Crystal  Symmetry  Theory  Magnetic moment [μB/atom]
Heusler Cu2TiIn  Fm-3m  r2SCAN meta-GGA  0.00